DFT results

Formula	Symmetry	Case	Theory	Remark	Result
Ta2Si	I4/mcm	Be substituting for Si, 6.25% Be	HSE06	-	electronic density of states near the Fermi level (within about 0.4 eV) 0.415 states/eV per atom
Sc<sub>9</sub>NbGe<sub>6</sub>	#162	well-separated dopants	r²SCAN	doubtful: the average over energy may be far from the value at the Fermi level itself, and can even change the other way	electronic density of states near the Fermi level (within about 0.4 eV) 0.626 states/eV per atom
SrLaIr	P3m1	neutral La interstitial, 27-atom cell	r²SCAN+SOC	-	electronic density of states near the Fermi level (within about 0.4 eV) 0.640 states/eV per atom
UV<sub>2</sub>	#227	point defect La<sub>U</sub>, substituted fraction x = 1/8	r²SCAN	-	electronic density of states near the Fermi level (within about 0.4 eV) 1.643 states/eV per atom
MgTi<sub>2</sub>Pt<sub>2</sub>	#127	neutral point defect Mg<sub>Ti</sub>, supercell of 30 atoms	r²SCAN+SOC	-	electronic density of states near the Fermi level (within about 0.4 eV) 0.644 states/eV per atom
Hf<sub>2</sub>TaS<sub>5</sub>Te	#1	point defect N<sub>S</sub> (site 2 of 5), substituted fraction x = 1/20	HSE06+D3(BJ)	doubtful: the cells may differ in a second way, such as a distortion that only some of them made, so their differences needn't come from the stated change	electronic density of states near the Fermi level (within about 0.4 eV) 0.136 states/eV per atom
Ti<sub>4</sub>Pt<sub>3</sub>	#148	neutral point defect Va<sub>Ti</sub> (site 2 of 3), supercell of 28 atoms	PBEsol	-	electronic density of states near the Fermi level (within about 0.4 eV) 0.977 states/eV per atom
2Ha-TaSe<sub>2</sub>	-	-	LDA	-	electronic density of states near the Fermi level (within about 0.4 eV) 0.670 states/eV per atom
HfZrGa2	C2	neutral Ga vacancy (next to 2 Ga, 2 Hf and 5 Zr), 32-atom cell	r²SCAN	-	electronic density of states near the Fermi level (within about 0.4 eV) 0.609 states/eV per atom
YAu<sub>2</sub>Si<sub>2</sub>	#139	point defect As<sub>Si</sub>, substituted fraction x = 1/10	r²SCAN	-	electronic density of states near the Fermi level (within about 0.4 eV) 0.226 states/eV per atom
CuCN<sub>2</sub>	#63	-	MS0	-	electronic density of states near the Fermi level (within about 0.4 eV) 0.263 states/eV per atom
Ta<sub>3</sub>Nb<sub>4</sub>CN<sub>6</sub>	#156	-	HSE06	-	electronic density of states near the Fermi level (within about 0.4 eV) 0.184 states/eV per atom; shear modulus (VRH average) 250.8 GPa; Hill Young's modulus E<sub>H</sub> 607.8 GPa; elastic tensor component C<sub>11</sub> 673.7 GPa; elastic tensor component C<sub>12</sub> 198.8 GPa; elastic tensor component C<sub>13</sub> 134.8 GPa